Task: estimate the PET-MAD-S 1.6 (machine-learned potential) result for Nb₂VMo₅ (I4/mmm).
Answer: formation energy -0.1 eV per atom

Q: What does HSE06 give for Ta₂Fe₃Ga (P6₃/mmc) (remark: doubtful: it includes the strain energy of another functional's geometry)?
A: The formation energy is -0.1 eV per atom.